First-principles data

GGA-PBEsol gives a substitutional Na impurity at the Zr site in ZrTiMoSi6 (P2) (substituted fraction x = 1/4) a lattice constant a of 4.738 Å, a lattice constant b of 6.604 Å, a lattice constant c of 4.762 Å, a mean distance from the doped site to its 10 nearest neighbours of 2.729 Å and a change in volume per atom of -0.035 %.
r²SCAN predicts that the (11-20) surface plane of O3-type sodium chromium disulfide (film thickness 5.3 Å) has a mean distance to the nearest neighbour of 2.412 Å, a distance between the film's outermost nuclei of 4.184 Å and a shortest distance between two atoms of 2.244 Å.
optB88-vdW gives the (010) surface of Ti3MoN2 (Imm2) (8.3 Å film) (remark: doubtful: it includes the strain energy of another functional's geometry) a surface energy of 2.11 J/m2.
GGA-PBEsol predicts that a neutral Cu-on-Ru antisite defect in RuCuAl4 (R-3m) (24-atom host supercell) has a density of states within about 0.4 eV of the Fermi level of 0.391 states/eV per atom.